Compound; System; Theory; Remark; Result
bare W(110) surface; "reaction Hf(NMe2)4 → C8H23HfN4* + H* (by C-H scission; Hf(NMe2)4 = tetrakis(dimethylamido)hafnium) at a full inhibitor layer of phenol (bound by phenol → C6H5O* + ½ H2; 2.7 per nm²), surface cell area 1.48 nm², p = 10 Pa"; transition-state theory on optB88-vdW//r2SCAN+rVV10; "not checked against measurements; a product has no bond to the surface, and might desorb; assumes that the H is carried off; with estimated vibrations"; "log10 of net reaction events per site per second at 150 °C, disregarding competing reactions -1.7; log10 of net reaction events per site per second at 250 °C, disregarding competing reactions -2.6; log10 of net reaction events per site per second at 350 °C, disregarding competing reactions -3.3"
model Ru native oxide: disordered RuO2 overlayer on Ru(0001), 3.8 OH per nm²; "reaction C5H7O2* + H2O → Hacac + OH* at a full inhibitor layer of acetylacetone (enol) (bound by Hacac + OH* → C5H7O2* + H2O; 2.5 per nm²), surface cell area 1.57 nm², p = 10 Pa"; transition-state theory on r2SCAN+rVV10; "this method missed its lab check on layers' densities and losses; a higher saddle may lie on the way; a structure isn't fully relaxed; an unconfirmed saddle; its electronic state is in doubt; one patch of a glass that a learned potential made; the loss may only thin the layer; the saddle covers only an earlier part of the step"; "log10 of net reaction events per site per second at 150 °C, disregarding competing reactions -1.6; log10 of net reaction events per site per second at 250 °C, disregarding competing reactions 1.2; log10 of net reaction events per site per second at 350 °C, disregarding competing reactions 1.7; log10 of net reaction events per site per second at 450 °C, disregarding competing reactions 1.8"
(0001) surface of β-Si3N4 bearing 6.0 Si-H bonds and 6.0 NH groups per square nanometer; reaction N-H* + Ru(tmm)(CO)3 → N-Ru(CO)3(tmm·H)* (Ru(tmm)(CO)3 = tricarbonyl(trimethylenemethane)ruthenium), surface cell area 1.50 nm², p = 10 Pa; transition-state theory on ωB97M-V//r2SCAN+rVV10; "r2SCAN+rVV10 missed its lab check on sticking probabilities; with estimated vibrations"; "log10 of net reaction events per site per second at 150 °C, disregarding competing reactions -30.4; log10 of net reaction events per site per second at 250 °C, disregarding competing reactions -24.9; log10 of net reaction events per site per second at 350 °C, disregarding competing reactions -21.2; log10 of net reaction events per site per second at 450 °C, disregarding competing reactions -18.4"
SiO2 (amorphous, dried, strained exposed Si, 1.4 free OH/nm²); "reaction Ru(EtCp)2 → RuC14H17* + H* (Ru(EtCp)2 = bis(ethylcyclopentadienyl)ruthenium) at a full inhibitor layer of (dimethylamino)trimethylsilane (bound by SiMe3(NMe2) → SiC3H9* + C2H6N*; 0.7 per nm²), surface cell area 1.45 nm², p = 10 Pa"; transition-state theory on ωB97M-V//r2SCAN+rVV10; "not checked against measurements; an unconfirmed saddle; one patch of a glass that a learned potential made; the product can fall back, so it assumes a further step that takes 1 s; the slab has a lower form; with estimated vibrations"; "log10 of net reaction events per site per second at 150 °C, disregarding competing reactions -17.2; log10 of net reaction events per site per second at 250 °C, disregarding competing reactions -14.8; log10 of net reaction events per site per second at 350 °C, disregarding competing reactions -14.6"
pristine TiN(100); "reaction [C6H5N]H* + WOCl4 → [C6H5N]WOCl3* + HCl at a full inhibitor layer of aniline (bound by aniline → C6H6N* + ½ H2; 4.5 per nm²), less one molecule per cell,, surface cell area 1.78 nm², p = 10 Pa"; transition-state theory on r2SCAN+rVV10; "not checked against measurements; an upper limit; with estimated vibrations"; "log10 of net reaction events per site per second at 250 °C, disregarding competing reactions 4.1; log10 of net reaction events per site per second at 400 °C, disregarding competing reactions 4.0; log10 of net reaction events per site per second at 550 °C, disregarding competing reactions 4.0"
bare Cu(111) surface; "reaction [C4H9S]* + Si(NCO)4 → NCO* + [C4H9S]Si(NCO)3 at a full inhibitor layer of butanethiol (bound by BuSH → C4H9S* + ½ H2; 6.1 per nm²), less one molecule per cell,, surface cell area 1.48 nm², p = 10 Pa"; transition-state theory on optB88-vdW//r2SCAN+rVV10; "not checked against measurements; with estimated vibrations"; "log10 of net reaction events per site per second at 150 °C, disregarding competing reactions -16.7; log10 of net reaction events per site per second at 250 °C, disregarding competing reactions -13.9; log10 of net reaction events per site per second at 350 °C, disregarding competing reactions -12.0"
bare Ru(10-10) surface; "reaction Hf(NMe2)4 → C8H23HfN4* + H* (by C-H scission; Hf(NMe2)4 = tetrakis(dimethylamido)hafnium), surface cell area 0.92 nm², p = 10 Pa"; transition-state theory on r2SCAN+rVV10; "this method missed its lab check on sticking probabilities; crowded by its periodic images; its electronic state is in doubt; r2SCAN+rVV10's magnetism here may be an artefact"; "log10 of net reaction events per site per second at 150 °C, disregarding competing reactions 4.1; log10 of net reaction events per site per second at 250 °C, disregarding competing reactions 4.1; log10 of net reaction events per site per second at 350 °C, disregarding competing reactions 4.0; log10 of net reaction events per site per second at 450 °C, disregarding competing reactions 4.0"
bare Co(0001) surface; "reaction CoCp2 → C10H9Co* + H* (by C-H scission; CoCp2 = bis(cyclopentadienyl)cobalt) at a full inhibitor layer of butanethiol (bound by BuSH → C4H9S* + ½ H2; 6.1 per nm²), surface cell area 1.47 nm², p = 10 Pa"; transition-state theory on optB88-vdW//r2SCAN+rVV10; "not checked against measurements; a surface atom is drawn up, over an unknown barrier; from a constrained structure, not a true saddle; its electronic state is in doubt; the final products' energy is unknown; with estimated vibrations"; "log10 of net reaction events per site per second at 150 °C, disregarding competing reactions -60.6; log10 of net reaction events per site per second at 250 °C, disregarding competing reactions -49.3; log10 of net reaction events per site per second at 350 °C, disregarding competing reactions -41.6"
hydroxylated hexagonal La2O3(0001) slab with a surface OH concentration of 10.0 nm⁻²; reaction O-H* + MoF6 → O-MoF5* + HF (with that O pulled off the surface in the product's settled form), surface cell area 1.20 nm², p = 10 Pa; transition-state theory on r2SCAN+rVV10; "this method missed its lab check on sticking probabilities; a higher saddle may lie on the way; an unconfirmed saddle; an upper limit; includes a surface proton's move; the slab has a lower form; the surface has many forms, and lower ones may exist"; "log10 of net reaction events per site per second at 150 °C, disregarding competing reactions -8.6; log10 of net reaction events per site per second at 250 °C, disregarding competing reactions -4.7; log10 of net reaction events per site per second at 350 °C, disregarding competing reactions -2.0; log10 of net reaction events per site per second at 450 °C, disregarding competing reactions -0.1"
m-HfO2(-111) with surface hydroxyls present as bridging OH (2.3 nm⁻²) and terminal OH (2.3 nm⁻²); "reaction O-H* + Ru(EtCp)2 → O-Ru(EtCp)* + EtCpH (Ru(EtCp)2 = bis(ethylcyclopentadienyl)ruthenium) at a full inhibitor layer of (dimethylamino)trimethylsilane (bound by SiMe3(NMe2) + H* → SiC3H9* + C2H7N; 3.1 per nm²), less one molecule per cell,, surface cell area 1.31 nm², p = 10 Pa"; transition-state theory on optB88-vdW//r2SCAN+rVV10; "not checked against measurements; the reference layer relaxed to a lower form; with estimated vibrations"; "log10 of net reaction events per site per second at 150 °C, disregarding competing reactions -18.6; log10 of net reaction events per site per second at 250 °C, disregarding competing reactions -15.3; log10 of net reaction events per site per second at 350 °C, disregarding competing reactions -13.1"
amorphous WO3 with 4.1 OH per nm² (a model of tungsten's native oxide); "reaction [C4H9O3P]H* + HfCl4 → [C4H9O3P]HfCl3* + HCl at a full inhibitor layer of butylphosphonic acid (bound by BuPO3H2 + OH* → PC4H10O3* + H2O; 1.4 per nm²), 1.46 nm² cell, gas at 10 Pa"; transition-state theory on rev-vdW-DF2//r2SCAN+rVV10; "not checked against measurements; an unconfirmed saddle; one patch of a glass that a learned potential made; with estimated vibrations"; "log10 of net reaction events per site per second at 150 °C, disregarding competing reactions 4.1; log10 of net reaction events per site per second at 250 °C, disregarding competing reactions 4.0; log10 of net reaction events per site per second at 350 °C, disregarding competing reactions 3.7"
Si(100) (2×1) reconstructed surface with every dimer atom capped by one H; reaction MoO2Cl2 → MoO2Cl* + Cl* (opening one of the surface's Si-Si bonds), surface cell area 1.18 nm², p = 10 Pa; transition-state theory on HSE06-D3(BJ)//r2SCAN+rVV10; "r2SCAN+rVV10 missed its lab check on sticking probabilities; a lower path may exist; a lower, reacted state exists; a spin crossing wasn't calculated; other bonds change too; the product can fall back, so it assumes a further step that takes 1 s; with estimated vibrations"; "log10 of net reaction events per site per second at 150 °C, disregarding competing reactions -15.9; log10 of net reaction events per site per second at 250 °C, disregarding competing reactions -13.1; log10 of net reaction events per site per second at 350 °C, disregarding competing reactions -12.0; log10 of net reaction events per site per second at 450 °C, disregarding competing reactions -12.1"
H-terminated 4H-SiC(0001) (one H per surface Si atom); reaction Ru(tmm)(CO)3 → Ru(tmm)(CO)2* + CO (Ru(tmm)(CO)3 = tricarbonyl(trimethylenemethane)ruthenium), surface cell area 0.98 nm², p = 10 Pa; transition-state theory on HSE06-D3(BJ)//r2SCAN+rVV10; "r2SCAN+rVV10 missed its lab check on sticking probabilities; on the hexagonally stacked one of this polytype's two terraces"; "log10 of net reaction events per site per second at 150 °C, disregarding competing reactions -16.8; log10 of net reaction events per site per second at 250 °C, disregarding competing reactions -13.3; log10 of net reaction events per site per second at 350 °C, disregarding competing reactions -11.0; log10 of net reaction events per site per second at 450 °C, disregarding competing reactions -9.2"
bare Mo(110) surface; "reaction C5H15N2Si* → CH3* + C4H12N2Si* at a full inhibitor layer of tris(dimethylamino)(methyl)silane (bound by SiMe(NMe2)3 → SiC5H15N2* + C2H6N*; 1.3 per nm²), simulation cell cross-section 1.54 nm²"; transition-state theory on optB88-vdW//r2SCAN+rVV10; "r2SCAN+rVV10 missed its lab check on layers' densities and losses; a higher saddle may lie on the way; faster ways of decomposing weren't searched; the product can fall back, so it assumes a further step that takes 1 s; the products may lie far above their lowest places; with estimated vibrations"; "log10 of net reaction events per site per second at 150 °C, disregarding competing reactions -4.3; log10 of net reaction events per site per second at 250 °C, disregarding competing reactions -3.6; log10 of net reaction events per site per second at 350 °C, disregarding competing reactions -3.2; log10 of net reaction events per site per second at 450 °C, disregarding competing reactions -2.9"
a-Ta2O5 slab with 4.7 surface OH per nm²; "reaction O-H* + MoCl5 → O-MoCl4* + HCl at a full inhibitor layer of ethanol (bound by EtOH + OH* → C2H5O* + H2O; 4.7 per nm²), less one molecule per cell,, surface cell area 1.27 nm², p = 10 Pa"; transition-state theory on rev-vdW-DF2//r2SCAN+rVV10; "not checked against measurements; a surface atom is drawn up, over an unknown barrier; from a constrained structure, not a true saddle; one patch of a glass that a learned potential made; the inhibitors move aside, over an unknown barrier; the slab has a lower form; the top may be a constrained point on the way into the layer; with estimated vibrations"; "log10 of net reaction events per site per second at 250 °C, disregarding competing reactions 0.3; log10 of net reaction events per site per second at 400 °C, disregarding competing reactions 0.4; log10 of net reaction events per site per second at 550 °C, disregarding competing reactions 0.5"